DFT results

- K2CaIBr3 (Cm), +3% uniaxial strain along [010], other dimensions held: DFT (PBEsol) lowest optical-branch frequency at the BZ center (negative for an imaginary mode) 39.42 cm⁻¹, ε$_{∞}$ (isotropic average) 3.105, zero-frequency electronic refractive index (directional average) 1.762
- Al$_{7}$Sr$_{2}$Mg (No. 115), with the lattice vectors of MgLa$_{2}$Al$_{7}$: r2SCAN meta-GGA mean distance to the closest neighbouring atom 2.771 Å, mean distance between the strontium site and the 16 closest atoms 3.471 Å
- AlRuCl$_{6}$ (No. 166), -1% [0001] uniaxial strain: r2SCAN meta-GGA (remark: not the ground state) total magnetic moment per atom 0.00 μB per atom
- Al3N2As (P3m1): DFT (PBEsol) (remark: without LO-TO splitting) highest Γ-point phonon frequency 813 cm⁻¹
- CaIrO3-type magnesium metagermanate, +1% biaxial strain parallel to (010): PET-MAD-S 1.6+D3(BJ) (machine-learned potential) strain energy E$_{s}$ 2.600 meV atom⁻¹, average in-plane normal stress (+ tensile, − compressive) 4.606 GPa
- PdCaBaO$_{4}$ (No. 10): vdW-DF3-opt1 Voigt–Reuss–Hill shear modulus 44.03 GPa, E$_{Hill}$ 114.4 GPa, maximum zone-centre vibrational frequency of the computational cell 490.3 cm⁻¹, ΔE$_{mix}$ vs. Cmmm Ba$_{2}$PdO$_{4}$ and Cmmm Ca$_{2}$PdO$_{4}$ -5.415 meV atom⁻¹, Poisson's ratio from the Hill-averaged bulk and shear moduli 0.299, aggregate compressional wave velocity V$_{P}$ 5.551 km s⁻¹
- ordered Zn$_{0.5}$Hg$_{0.5}$S (No. 115): Stillinger-Weber (force field) cell volume per atom 22.3 Å^3/atom
- B$_{4}$P$_{2}$NSb (No. 115): GFN1-xTB (tight binding) lowest optical-branch frequency at the BZ center (negative for an imaginary mode) 15.01 cm⁻¹
- Pt$_{3}$HfB (No. 221): HSE06 hybrid DFT formation energy per atom -0.56 eV/atom
- Pt$_{2}$SnNbSe$_{8}$ (No. 10): HSE06 hybrid DFT theoretical energy band gap 0.00 eV
- Mo$_{2}$TaHf (No. 123): PET-OMAD-S (machine-learned potential) lowest optical-branch frequency at the BZ center (negative for an imaginary mode) 86.84 cm⁻¹
- GaAl$_{2}$Zr (No. 139): PET-OMAD-S (machine-learned potential) Voigt–Reuss–Hill shear modulus 74.72 GPa, E$_{Hill}$ 179.4 GPa, elastic constant C$_{11}$ 184.4 GPa, elastic constant C$_{12}$ 98.17 GPa, elastic constant C$_{13}$ 38.17 GPa, elastic constant C$_{33}$ 187.0 GPa
- AlYBa$_{2}$O$_{5}$ (No. 74), with the lattice vectors of Ba$_{2}$InAlO$_{5}$: r2SCAN meta-GGA theoretical energy band gap 3.54 eV
- Al$_{2}$PtRh (No. 65): r2SCAN meta-GGA density of states within about 0.2 eV of the Fermi energy 0.322 states/eV per atom, ⟨v$_{F}$⟩ 7.217 10⁵ m/s, free-carrier plasma energy averaged over all directions 6.442 eV, product of resistivity and electron mean free path, averaged over directions 11.06 10⁻¹⁶ Ω m², relative energy E$_{rel}$ (reference: I4/mmm structure) 13.67 meV atom⁻¹
- B2 HfCo: DFT-LDA total magnetic moment per atom 0.00 μB per atom
- Li$_{2}$SiS$_{3}$ (No. 44): DFT (PBEsol) cell volume per atom 19.0 Å^3/atom